Calculated properties

BiRh$_3$Ca$_2$ (space group R$\bar{3}$m, rhombohedral) | r2SCAN meta-GGA | volume-normalised absorption cross-section of a small spherical particle in water over 400–700 nm: 25 μm²/μm³ | volume-normalised absorption cross-section of a small spherical particle in water over 700–1350 nm: 4.3 μm²/μm³